| compound | space group | case | functional | remark | acceptor ionization energy (0/1−) [eV] | (0/1−) acceptor level below the conduction band [eV] |
|---|---|---|---|---|---|---|
| Ca3SiO | No. 74 | N_O defect | r2SCAN with HSE06 band edges | Its formation energy is below zero at every Fermi level, so either the crystal takes up this defect in bulk, or a competing phase that would limit it isn't listed | 0.00 | 0.58 |